Computed values

Task: estimate the HSE06 result for the P(Al) defect in wurtzite AlN (charge -3, spin 1/2, about C1 symmetry, nucleus: Al with 4 N at 1.86 to 1.96 Å and 1 P at 2.43 Å, 2.43 Å from the atom with the most spin) (remark: this charge is never the stable one; the isotropic part lacks core polarization).
Answer: aluminum-27 A-tensor principal value closest to zero 20.0 MHz, aluminum-27 A-tensor principal value ranked second by magnitude 20.1 MHz and ²⁷Al principal hyperfine constant A_ii (largest in magnitude) 47.1 MHz

Task: estimate the HSE06 result for the V(Al)-V(O) complex in theta-Al₂O₃ (charge +1, spin 1, on the Al site with 4 O at a mean 1.77 Å and the O site with 3 Al at a mean 1.83 Å, about C1 symmetry, nucleus: Al with 6 O at 1.82 to 1.95 Å, part of the defect, 3.57 Å from the atom with the most spin) (remark: the isotropic part lacks core polarization).
Answer: aluminum-27 A-tensor principal value closest to zero -11.8 MHz, aluminum-27 A-tensor principal value ranked second by magnitude -12.6 MHz and ²⁷Al principal hyperfine constant A_ii (largest in magnitude) -13.1 MHz